Calculated properties

ZrNbN2 (zirconium niobium nitride) in P-6m2, (11-20) surface plane, 7.7 Å slab by GGA-PBE => density of states within about 0.2 eV of the Fermi level 0.656 states/eV per atom
IrRuGeSi in P4mm by r²SCAN => volume 13.5 Å³ per atom